Computed values

Formula & Symmetry & Method & Remark & Result & expt. \\
\hline
CeB6 & Pm-3m & optB88-vdW & - & shear modulus of a randomly oriented polycrystal 123 GPa; E$_{iso}$ 297 GPa; Poisson coefficient ν in the isotropic approximation 0.207; C$_{11}$ 474 GPa; C$_{12}$ 16.1 GPa; C$_{13}$ 16.1 GPa & C11 473 GPa (CsCl-type), C12 16 GPa (CsCl-type) \\
γ(H)-Bi$_2$MoO$_6$ & - & B3LYP & it relaxed far from the starting structure & computed E$_g$ 4.50 eV & Bi2MoO6 (Pca21): band gap 2.7 eV (approximate value) \\